DFT results

Task: estimate the LDA on r²SCAN+rVV10 geometries result for an m-Hf<sub>0.5</sub>Zr<sub>0.5</sub>O<sub>2</sub> (001) slab in vacuum (P21/c, 6 cation layers) (Hf and Zr in alternate planes, with 2 × (O replaced by NH) on each face per 27 Å² cell) (remark: not checked against measurements).
Answer: surface energy σ (mean of both faces, relative to the crystal and free NH3 and H2O at 0 K) 2.99 J/m2, E − E<sub>ref</sub> (ref.: bulk monoclinic P21/c with isolated NH<sub>3</sub> and H<sub>2</sub>O at 0 K) 828.2 meV per cation, bulk energy difference ΔE, parent phase minus monoclinic (P21/c) phase 0.3 meV per cation and energy of reaction of the bare film with NH<sub>3</sub> to release H<sub>2</sub>O, per O replaced by NH (exothermic if negative) 0.902 eV

Q: What does LDA on r²SCAN+rVV10 geometries give for a free-standing (010) film of 6 cation layers cut from antipolar orthorhombic (Pbca) ZrO2 (indexed on a 10.1 × 5.3 × 5.1 Å cell, at -1.5% biaxial strain, bare) (remark: not checked against measurements)?
A: The surface energy σ (mean of both faces, relative to the equally strained crystal) is 1.96 J/m2, the E − E<sub>bulk</sub>(monoclinic P21/c, unstrained) is 526.7 meV per cation, the energy of the equally strained parent crystal relative to the unstrained bulk monoclinic (P21/c) phase is 21.7 meV per cation and the absolute value of the vacuum-level discontinuity across the film is 0.00 eV.

Task: estimate the r²SCAN on r²SCAN+rVV10 geometries result for a free-standing (201) slab of antipolar orthorhombic (Pbca) HfO<sub>2</sub> with 8 cation layers (indexed on a 10.0 × 5.2 × 5.0 Å cell, bare) (remark: not checked against measurements).
Answer: surface energy σ (mean of both faces) 1.73 J/m2, energy difference E − E<sub>m</sub> (m: bulk monoclinic P21/c phase) 544.4 meV per cation, bulk energy difference ΔE, parent phase minus monoclinic (P21/c) phase 44.1 meV per cation and absolute value of the vacuum-level discontinuity across the film 0.00 eV